DFT results

Calculations on ZnNiCoZr (F-43m, No. 216) with DFT (PBEsol) (remark: without LO-TO splitting) yield a highest optical phonon frequency at Γ of 233 cm^-1.
Calculations on the ZnCa4Ba(1 1 0) surface (P4/mmm, No. 123) (5.4 Å thick film) with DFT-LDA (remark: doubtful: it includes the strain energy of another functional's geometry) yield a surface energy per unit area of 0.53 J/m2.
Calculations on TlMoOI4 (C2, No. 5) with HISS (remark: not the ground state) yield a net magnetization of 0.14 μB/atom.
Calculations on Sn2GaZr5 (I4/mcm, No. 140) with HSE06 hybrid DFT yield a calculated Eg of 0.00 eV.
Calculations on a neutral missing As atom (v_As) in Al4NPAs2 (Pmm2, No. 25) (32-atom simulation cell) with DFT (PBEsol) yield a N(E) within ~0.4 eV of EF of 0.166 states/eV per atom.
Calculations on a Cr substitutional on Nb (Cr_Nb) (5-fold site) in gamma-Nb4N3 (1 in every 20 substituted) with DFT (PBEsol) yield a N(E) within ~0.4 eV of EF of 0.419 states/eV per atom, a spin polarization P close to the Fermi level of 1.05 %, a total spin moment ms of the cell of 1.648 Bohr magnetons and a highest spin magnetic moment among all atomic sites of 1.756 Bohr magnetons.
With r2SCAN meta-GGA, we obtain for P substituting for Se (site 2 of 3) in Mg2CdSe3 (Cc) (1 in 18) a cell length a of 7.319 angstrom, a cell parameter along the b axis of 12.82 angstrom, a length of lattice vector c of 7.284 angstrom, a mean dopant-site bond length (CN = 4) of 2.557 angstrom and a volume change per atom of -0.269 %.
Calculations on a 2D slab of VZr3Te8 (R-3m, No. 166) (1 layer thick) with r2SCAN meta-GGA (remark: doubtful: the cells may be in different spin or electronic states, so their differences needn't come from the stated change) yield a spin polarization P close to the Fermi level of 64.67 % and a highest spin magnetic moment among all atomic sites of 1.984 Bohr magnetons.